[G0W0@r2SCAN] cubic LiTe3 (space group Im-3m, No. 229): hot-electron lifetime at 2 eV (G0W0) = 4.6 fs, electron IMFP at 2 eV (G0W0) = 7.3 nm, electron IMFP at 5 eV (G0W0) = 4.8 nm, G0W0 hole lifetime at 2 eV = 3.1 fs, inelastic mean free path (IMFP) of 2 eV holes from G₀W₀ = 1.6 nm
[DFT (r2SCAN)] monoclinic AgCuGeSe3 (space group Cc, No. 9): formation energy from the elements = -0.26 eV atom⁻¹
[Boltzmann equation in PET-OMat, on a structure that the potential relaxed and DFT didn't] orthorhombic NiAl2O4 (nickel aluminum oxide) (space group Imma, No. 74), temperature: 300 (remark: without scattering by spins): Tr(κL)/3 at room temperature (BTE, ML interatomic potential) = 31.58 W/m-K, lattice contribution to the thermal conductivity at room temperature, maximum over all directions (Boltzmann transport, machine-learnt potential) = 32.10 W/m-K, lattice thermal conductivity along the least conductive direction at room temperature (BTE, machine-learned potential) = 30.97 W/m-K, lattice thermal conductivity anisotropy ratio κ_max/κ_min at room temperature (BTE, machine-learned potential) = 1.04, average isotopically pure lattice thermal conductivity at room temperature (BTE, machine-learning potential) = 32.35 W/m-K, BTE-calculated a-axis lattice thermal conductivity κL at room temperature using a machine learning potential (MLP) = 30.97 W/m-K
[Boltzmann equation in PET-OMat, on a structure that the potential relaxed and DFT didn't] orthorhombic LaLuV2O6 (space group Pmn21, No. 31), temperature: 300 (remark: without scattering by spins): phononic thermal conductivity κph parallel to the crystallographic b axis at room temperature from the BTE with a machine learning potential (MLP) = 3.79 W/m-K, lattice contribution to the c-axis thermal conductivity at room temperature from Boltzmann transport theory with a machine learning potential (MLP) = 4.87 W/m-K
[r2SCAN+rVV10] rhombohedral Li3Pb2Lu3Te8 (space group R-3m, No. 166): crystallographic density Dx = 6.90 g/cm^3, cohesive energy per atom = 3.98 eV atom⁻¹
[Boltzmann equation in r2SCAN] tetragonal AlBN2 (space group I-42d, No. 122), temperature: 300, grain: 20: orientation-averaged phonon thermal conductivity at room temperature from r²SCAN Boltzmann transport calculations = 113.22 W/m-K, κ_lat along the lowest-conductivity axis (T = 300 K, BTE, r²SCAN) = 99.39 W/m-K, max/min LTC anisotropy at room temperature (DFT-r2SCAN + BTE) = 1.21, average phonon linewidth-to-frequency ratio at room temperature from the Boltzmann transport equation with r2SCAN = 0.20 %, fractional contribution of intermode tunnelling to κph at room temperature from the phonon Boltzmann equation in r2SCAN = 0.00 %, r²SCAN κl,avg at room temperature and grain size d = 20 nm = 20.2 W/m-K
[DFT-PBEsol] cubic LiPdH3 (space group Pm-3m, No. 221): formation energy from the elements = -0.35 eV atom⁻¹
[r2SCAN+rVV10] trigonal Na2YO2 (space group P-3m1, No. 164): G = 22 GPa, modulus of elasticity = 58 GPa